DFT results

| Crystal | Symmetry | Case | Method | Result |
|---|---|---|---|---|
| LaY2Ga6 | P-31m | neutral La-on-Y antisite, 27-atom cell | hybrid DFT (HSE06) | density of states within about 0.4 eV of the Fermi level 0.355 states/eV per atom |
| CoSi4 | I4/mmm, no. 139 | Zn atom occupying a Co lattice site (Zn_{Co}), 1 out of 5 | N12 | density of states within about 0.4 eV of the Fermi level 0.347 states/eV per atom |
| Fe3Te8 | R-3, no. 148 | Cr atom occupying a Fe lattice site (Cr_{Fe}), 1 out of 9 | DFT (r2SCAN) | density of states within about 0.4 eV of the Fermi level 0.402 states/eV per atom; spin polarisation near the Fermi level 3.44 %; net spin moment of the cell 13.98 μB; largest spin moment on one atom 3.272 μB |
| PtPdNi2Si2 | P4mm, no. 99 | neutral Ni-on-Pt antisite (Ni_{Pt}), 24-site supercell | LAK | density of states within about 0.4 eV of the Fermi level 0.198 states/eV per atom |